rev-vdW-DF2//r2SCAN+rVV10 gives an inhibitor layer of (diethylamino)trimethylsilane (bound by SiMe3(NEt2) → SiC7H18N* + ½ H2) on bare TiN(100) surface (1.78 nm² supercell) (remark: r2SCAN+rVV10 missed its lab check on layers' densities and losses; this layer may not form) a reaction energy per added molecule from 0 to 0.6 per nm² of -0.40 eV, a reaction energy per added molecule from 0.6 to 1.1 per nm² of -0.33 eV, a reaction energy per added molecule from 1.1 to 1.7 per nm² of -0.52 eV and a reaction energy per added molecule from 1.7 to 2.2 per nm² of 0.15 eV.
r2SCAN+rVV10 predicts that an inhibitor layer of pinacolborane (bound by HBpin + H* → BC6H12O2* + H2) on non-crystalline HfO2 with 6.7 surface OH groups per square nanometer (1.19 nm² supercell) (remark: this method missed its lab check on layers' densities and losses; one patch of a glass that a learned potential made; sensitive to the site) has a reaction energy per added molecule from 0 to 0.8 per nm² of -1.88 eV, a reaction energy per added molecule from 0.8 to 1.7 per nm² of -1.58 eV and a reaction energy per added molecule from 1.7 to 2.5 per nm² of -1.50 eV.